When Zr2Ti3 [R-3m] is calculated with PET-OMat-S (machine-learned potential), the formation energy is 0.14 eV/atom.
We ran DFT (PBEsol) on ZnCdCl4 [I-4, tetragonal] and found that its formation energy is -1.12 eV/atom.